MgSc₅Ir₄ (110) (space group #123), 8.9 Å slab
functional: DFT-HSE06
density of states N(E) averaged over approximately EF ± 0.2 eV: 0.576 states/eV per atom

AgCuHgSiS₄ (space group #82)
functional: PET-MAD-S 1.6 (machine-learned potential)
GH: 21.23 GPa
VRH-averaged elastic modulus E: 57.57 GPa
elastic stiffness constant C11: 87.02 GPa
elastic stiffness constant C12: 60.68 GPa
elastic stiffness constant C13: 57.00 GPa
elastic stiffness constant C33: 78.47 GPa

In₃SbSe₂ (space group #139)
functional: DFT-r2SCAN
a-axis length: 4.220 Å
unit-cell parameter c: 17.63 Å

MnIrSi₂ (space group #12)
functional: DFT-PBEsol
elastic Debye temperature θD: 468.7 K

Ag2SiS3 (space group Cmc21)
functional: PET-OMat-S (machine-learned potential)
GH: 15.56 GPa
VRH-averaged elastic modulus E: 42.47 GPa
Hill-averaged Poisson ratio: 0.365
vL (polycrystal): 4.123 km/s
transverse wave speed cT in a polycrystalline solid: 1.899 km/s
elastic Debye temperature θD: 228.0 K

Sc₂Au₃Ag (110) (space group #99), 5.0 Å slab
functional: DFT-r2SCAN
γ_surf: 1.16 J m-2

half-Heusler lithium zinc arsenide (110), 16.6 Å slab
functional: r2SCAN+D3(BJ)
valence band maximum below the vacuum level: 4.11 eV

Zr4P3S (space group R-3m)
functional: DFT-PBEsol
density of states N(E) averaged over approximately EF ± 0.4 eV: 0.455 states/eV per atom

inverse Heusler Fe₂CoSi (110), 5.9 Å slab
functional: PBEsol+DMFT
calculated band-gap energy: 0.00 eV

Ag₁₂AlGa₅ (space group #189)
functional: WC
density of states N(E) averaged over approximately EF ± 0.4 eV: 0.308 states/eV per atom

CaPS3 (space group R-3), sheet, 2 layers
functional: DFT (LDA)
valence band maximum below the vacuum level: 7.02 eV

InAl₂NAs₂ (space group #8)
functional: MS-PBEl
density of states N(E) averaged over approximately EF ± 0.2 eV: 0.054 states/eV per atom

Cs₂AuCuTeSe (space group #1)
functional: DFT-r2SCAN
atomic volume: 41.2 Å³ per atom

CsRbBrI (space group P4/mmm)
functional: DFT (LDA)
remark: doubtful: it includes the strain energy of another functional's geometry
ΔEf: -1.87 eV per atom

Zr₂O, slab cut parallel to the (010) plane, approximately 8 Å thick, with Hf on the outermost Zr sites
functional: DFT-HSE06
density of states N(E) averaged over approximately EF ± 0.2 eV: 0.673 states/eV per atom

Y3MnAl3Si2 (space group P-62m), (10-10) surface, 11.8 Å film
functional: DFT-PBEsol
remark: not the ground state
density of states N(E) averaged over approximately EF ± 0.2 eV: 0.621 states/eV per atom
spin polarisation of the electronic states near the Fermi level: -44.81 %
maximum spin magnetic moment on a single atom: 2.419 μB

W₂Ru₃Ni (space group #1)
functional: vdW-DF2
density of states N(E) averaged over approximately EF ± 0.4 eV: 1.084 states/eV per atom

Ni6CuAl5 (space group Immm), Fe substituting for Ni (next to 6 Al, 2 Cu and 6 Ni), 8.33% Fe
functional: DFT-HSE06
remark: doubtful: the cell isn't fully relaxed
density of states N(E) averaged over approximately EF ± 0.4 eV: 0.272 states/eV per atom
spin polarisation of the electronic states near the Fermi level: -12.46 %
net spin magnetisation per cell: 5.469 μB
maximum spin magnetic moment on a single atom: 2.603 μB

Hf₄GaGeC₂ (space group #187)
functional: BEEF-vdW
density of states N(E) averaged over approximately EF ± 0.2 eV: 0.339 states/eV per atom

β-Y2Si2O7 (space group C2/m), Na substituting for Y, 1 in 6
functional: DFT-HSE06
remark: doubtful: it includes the strain energy of another functional's geometry
ΔE_sub: 11.03 eV

WSi (101) (space group #129), 11.0 Å slab
functional: rev-vdW-DF2
remark: doubtful: it includes the strain energy of another functional's geometry
γ_surf: 2.85 J m-2

Ba2CoN2, (001) film, about 13 Å thick (on the ordered crystal's own axes), with P for the outermost N
functional: DFT-HSE06
maximum spin magnetic moment on a single atom: 2.194 μB

Ge2STe (space group P21/m), (100) surface, 5.8 Å film
functional: DFT-PBEsol
remark: doubtful: the cell's symmetry or starting geometry may have kept it from a lower structure
conduction band minimum below the vacuum level: 3.43 eV

Hf3C (space group P6322)
functional: DFT-PBEsol
density of states N(E) averaged over approximately EF ± 0.4 eV: 0.867 states/eV per atom
GH: 67.79 GPa
VRH-averaged elastic modulus E: 176.7 GPa
elastic stiffness constant C11: 246.6 GPa
elastic stiffness constant C12: 105.2 GPa
elastic stiffness constant C13: 96.79 GPa

Zn₂SnSe₄ (space group #111)
functional: PBEsol+D3
optical transition energy (median): 4.407 eV

MgHgZnS₃ (space group #5), Sb_Hg center, sublattice concentration 1/5
functional: DFT-HSE06
remark: doubtful
calculated maximum bandgap in the neighbourhood of the Fermi energy: 0.943 eV

CaFeSbO₅ (space group #15), Cd_Fe center, sublattice concentration 1/4
functional: DSH
remark: doubtful
calculated maximum bandgap in the neighbourhood of the Fermi energy: 2.789 eV

In₇As₄Sb₃ (space group #146)
functional: DFT-PBEsol
elastic stiffness constant C33: 90.88 GPa
elastic stiffness constant C44: 20.49 GPa
Hill-averaged Poisson ratio: 0.297
Vickers hardness (empirical model): 3.510 GPa

Nb5Cr4Al (space group P4/mmm), (110) surface, 8.8 Å film
functional: HISS
density of states N(E) averaged over approximately EF ± 0.2 eV: 0.518 states/eV per atom

MoVSe₄ (space group #51), Se_V (q = 0) center, supercell of 24 atoms
functional: DFT (LDA)
remark: doubtful
net spin magnetisation per cell: 0.002 μB

Ag₃TaSe₂Te₂ (space group #35), Taᵢ (q = 0) center, supercell of 32 atoms
functional: EV93
net spin magnetisation per cell: 3.007 μB
maximum spin magnetic moment on a single atom: 1.059 μB

La₃Rh₁₈Ga₂Si₁₀ (space group #5), near pair
functional: SOGGA
remark: doubtful: it includes the strain energy of another functional's geometry
E_int of the pair (< 0 for attraction): 0.002 eV